First-principles data

Crystal, Symmetry, System, Functional, Remark, Result, expt.
SnCdSe2, P4/mmm, -, r2SCAN, without LO-TO splitting, highest phonon wavenumber at q = 0 (without LO–TO splitting) 123 1/cm, -
GaSb, F-43m, on the lattice of InSb, PET-OMat-S (machine-learned potential), -, Voigt–Reuss–Hill shear modulus 20.76 GPa; E_VRH 43.39 GPa; elastic stiffness coefficient c11 37.85 GPa; elastic stiffness coefficient c12 4.92 GPa; elastic stiffness coefficient c44 24.24 GPa; Hill-averaged Poisson ratio 0.045, "unstrained GaSb (phase not stated): shear modulus = 34.2 GPa (isotropic average); unstrained GaSb (sphalerite, F-43m): Young's modulus = 76 GPa; unstrained GaSb (zincblende, F-43m): Poisson's ratio = 0.31"
TaNb2P3, C2, -, PBE, -, calculated band gap 0.00 eV, -
chloromagnesite (MgCl2), -, -, r2SCAN+D3(BJ)-ATM, -, lowest optical phonon frequency at Γ (imaginary shown as negative) 161.1 1/cm; mean high-frequency relative permittivity 2.740; long-wavelength index of refraction (isotropic average) 1.655; birefringence Δn (ne − no) -0.070, refractive index = 1.675 (at 589 nm)
fluorite-type Al2Cu, Fm-3m, -1% biaxial strain in the (001) plane, EAM (force field), -, strain energy Es 2.997 meV per atom; half-trace of the in-plane stress tensor (compression negative) -3.139 GPa, -
ordered MoS1.5Se0.5, -, "ultrathin sheet, +0.75% uniaxial strain along a shortest lattice vector", PBE, -, calculated minimum vertical band gap 1.583 eV, -
AgCl, F-43m, +1% uniaxial strain along [110], WC, -, calculated band gap 1.15 eV, unstrained AgCl (Fm-3m): band gap = 3.2 eV (indirect)
Sr2RuTiO6, P4/mmm, +0.8% biaxial strain in the (001) plane, PBE, -, electronic density of states near the Fermi level (within about 0.2 eV) 0.363 states/eV per atom; spin polarisation near the Fermi level 19.91 %; strain energy Es 1.573 meV per atom; half-trace of the in-plane stress tensor (compression negative) 2.766 GPa, -